DFT-PBEsol gives MgIn2SiO6 in I4/m an electron effective mass m* of 0.22 m0.
PBEsol+D3(BJ) predicts that monoclinic Sb2SSeI2 in Pm has an electron effective mass m* of 0.22 m0.
r²SCAN+D3(BJ) predicts that an isolated sheet of rhombohedral CdAt2 in R-3m (3 layers) (remark: doubtful) has an electron effective mass m* of 0.38 m0.
DFT (r2SCAN) predicts that rhombohedral Ir4As4Te3Se in R3 has an electron effective mass m* of 0.37 m0.
rev-vdW-DF2 predicts that AuAlS2 in Ibam has an electron effective mass m* of 0.37 m0.
DFT-PBEsol gives Zn4SiGe3O12 in P-1 an electron effective mass m* of 0.25 m0.
DFT (r2SCAN) predicts that Ag2CdSiSeTe3 in P1 has an electron effective mass m* of 0.11 m0.
DFT-PBEsol predicts that ScInGa2Al3N7 in Cm has an electron effective mass m* of 0.27 m0.